DFT results

Task: estimate the HISS result for an O vacancy near the interface of amorphous Al2O3 on SnO(001) (1.1 Å into the amorphous Al2O3 from interface 1) (remark: one site in one model; one charge is only metastable; the same calculation in HSE06 missed its lab check).
Answer: ε(+1/0) − E_VBM, SnO -0.60 eV